DFT results

crystal  case  theory  remark  C_Q(¹⁷O) [MHz]
InGaZnO4 (amorphous)  O atom (bonded to 2 Ga and 1 Zn; 3.35 Å from the defect) at an O vacancy holding one H (charge -1; as H on metal; the missing O was bonded to 1 In, 1 Ga and 2 Zn; nearest metals Ga at 2.0 Å, In at 2.1 Å, Zn at 2.3 Å, Zn at 2.4 Å and In at 3.6 Å)  HSE06 on r2SCAN geometries  such values missed their lab check; a learned potential made the glass; it may ionize in a larger cell; metals trap two of the electrons, and in HSE06 such forms are almost never as stable as charge +1  4.69